r2SCAN gives LiCrSe2 (P-3m1) a density of 4.88 g/cm³, a formation energy ΔE$_{cp}$ relative to the most competing phases of -61 meV atom⁻¹ and a cohesive energy of 3.65 eV per atom.
r²SCAN+D4 gives bismuth gallium bromide (BiGaBr$_4$) (C2/m) a density of 4.96 g/cm³ and a formation energy ΔE$_{cp}$ relative to the most competing phases of 44 meV atom⁻¹.
As measured, K2PbBe2F8 (R-3m) has a density of 4.29 g/cm³ (palmierite type, X-ray diffraction). r2SCAN gives K2PbBe2F8 (R-3m) a density of 4.39 g/cm³, a formation energy ΔE$_{cp}$ relative to the most competing phases of -11 meV atom⁻¹ and a cohesive energy of 4.69 eV per atom.
PBEsol gives CaAu intermetallic (Pm-3m) a density of 8.66 g/cm³ and a density of states at the Fermi level of 0.66 per eV per atom.
r²SCAN+rVV10 gives Rb2TlAsI6 (R-3) a density of 4.68 g/cm³ and a cohesive energy of 2.47 eV per atom.
r²SCAN+rVV10 gives CaGa2O2Se2 (P-3m1) a density of 4.53 g/cm³, a formation energy ΔE$_{cp}$ relative to the most competing phases of 37 meV atom⁻¹ and a cohesive energy of 4.57 eV per atom.
r²SCAN+rVV10 gives AuCl₃KRb₃ (Amm2) a density of 4.21 g/cm³, a formation energy ΔE$_{cp}$ relative to the most competing phases of 31 meV atom⁻¹ and a cohesive energy of 3.14 eV per atom.
r2SCAN gives lanthanum chromium boride (LaCr$_2$B$_6$) (Immm) a density of 5.88 g/cm³ and a density of states at the Fermi level of 0.39 per eV per atom.
r²SCAN+rVV10 predicts that SbAsI3Br3 (R3) has a density of 4.54 g/cm³, a formation energy ΔE$_{cp}$ relative to the most competing phases of 18 meV atom⁻¹ and a cohesive energy of 2.25 eV per atom.
r2SCAN gives lithium beryllium oxide (Li$_2$Be$_2$O$_3$) (C2/m) a density of 2.37 g/cm³, a formation energy ΔE$_{cp}$ relative to the most competing phases of 18 meV atom⁻¹ and a cohesive energy of 5.29 eV per atom.
HSE06 gives lead zirconium titanium oxide (Pb$_4$ZrTi$_3$O$_{12}$) (I4mm) a density of 7.55 g/cm³ and a formation energy ΔE$_{cp}$ relative to the most competing phases of 23 meV atom⁻¹.
HSE06+D3 gives LiGeAs (R3m) a density of 4.60 g/cm³.
r²SCAN+rVV10 predicts that In$_2$P$_2$S$_6$ (R3) has a density of 3.32 g/cm³, a formation energy ΔE$_{cp}$ relative to the most competing phases of 132 meV atom⁻¹ and a cohesive energy of 3.49 eV per atom.
r2SCAN predicts that La2RuC (R-3m) has a density of 7.46 g/cm³, a formation energy ΔE$_{cp}$ relative to the most competing phases of 519 meV atom⁻¹, a cohesive energy of 5.27 eV per atom and a density of states at the Fermi level of 0.74 per eV per atom.
r2SCAN gives Ba(N$_3$)Cl (P2$_1$/m) a density of 3.67 g/cm³, a formation energy ΔE$_{cp}$ relative to the most competing phases of 15 meV atom⁻¹ and a cohesive energy of 4.62 eV per atom.
r²SCAN+rVV10 predicts that cesium zinc telluride (Cs$_2$ZnTe$_2$) (Ibam) has a density of 4.65 g/cm³, a formation energy ΔE$_{cp}$ relative to the most competing phases of -49 meV atom⁻¹ and a cohesive energy of 2.73 eV per atom.
optB86b-vdW predicts that ScOI (R-3m) has a density of 5.13 g/cm³ and a formation energy ΔE$_{cp}$ relative to the most competing phases of 78 meV atom⁻¹.
r2SCAN predicts that lithium barium antimonide (Li$_4$BaSb$_2$) (R-3m) has a density of 3.90 g/cm³, a formation energy ΔE$_{cp}$ relative to the most competing phases of -12 meV atom⁻¹ and a cohesive energy of 2.85 eV per atom.
r²SCAN+rVV10 gives Tl$_5$In(PO$_4$)$_2$ (P1) a density of 7.46 g/cm³ and a cohesive energy of 4.47 eV per atom.
r2SCAN gives AlBr$_2$O$_4$(ClO$_2$) (P1) a density of 2.99 g/cm³, a formation energy ΔE$_{cp}$ relative to the most competing phases of 358 meV atom⁻¹ and a cohesive energy of 2.96 eV per atom.
r2SCAN predicts that KTiSbO$_5$ (Cc) has a density of 4.17 g/cm³ and a cohesive energy of 5.00 eV per atom.
rev-vdW-DF2 gives Sn$_2$TeI$_2$ (R-3m) a density of 5.48 g/cm³ and a formation energy ΔE$_{cp}$ relative to the most competing phases of 13 meV atom⁻¹.
In experiments on Pb2O(SeO3) (monoclinic), the density is 6.99 g/cm³ (directly measured density). r²SCAN+rVV10 gives Pb2O(SeO3) (C2/m) a density of 7.52 g/cm³, a formation energy ΔE$_{cp}$ relative to the most competing phases of 39 meV atom⁻¹ and a cohesive energy of 4.07 eV per atom.
PBE predicts that CoRuAl$_2$ intermetallic (Fm-3m) has a density of 7.03 g/cm³, a formation energy ΔE$_{cp}$ relative to the most competing phases of -13 meV atom⁻¹, a cohesive energy of 5.29 eV per atom and a density of states at the Fermi level of 0.51 per eV per atom.